Calculated properties

## (11-23) PbSn2PoTe2 surface [P3m1, no. 156]
r2SCAN+rVV10 results
surface energy γ: 0.41 J/m²

## Au2SbAsTe2 [Cc, no. 9]
HSE06 results
calculated smallest direct gap: 0.78 eV

## PdF2-type MgF2
r2SCAN results
shear modulus: 63 GPa
Young's modulus E: 160 GPa
experimental value: MgF2 (P42/mnm): shear modulus 54.5 GPa (polycrystal), Young's modulus 114 GPa (polycrystal, hot-pressed)

## (10-2) LaB3O6 surface [P21/c, no. 14]
r2SCAN results
surface energy γ: 1.03 J/m²